DFT results

We ran DD-PBE0 on HSE06 geometries on Pd incorporated on the Sn sublattice in tetragonal rutile SnO2 (charge -1, spin 1/2, about C2h symmetry, nucleus: Sn with 6 O at 2.05 to 2.09 Å, 3.68 Å from the atom with the most spin, mean of 2 alike) (remark: rough, as it's sensitive to the k-mesh; the isotropic part lacks core polarization) and found that its isotropic component of the tin-119 hyperfine tensor is -14.0 MHz and its anisotropic ¹¹⁹Sn hyperfine coupling constant b (A∥ = a + 2b) is -1.06 MHz.

When Sn on Hf's site next to Zr on Hf's site in monoclinic HfO2 (P21/c) (charge -1, spin 1/2, about C1 symmetry, nucleus: Sn with 6 O at 2.07 to 2.36 Å, part of the defect and with the most spin) is calculated with HSE (remark: this charge is never the stable one; the isotropic part lacks core polarization), the isotropic component of the tin-119 hyperfine tensor is -25692 MHz and the anisotropic ¹¹⁹Sn hyperfine coupling constant b (A∥ = a + 2b) is -68.9 MHz.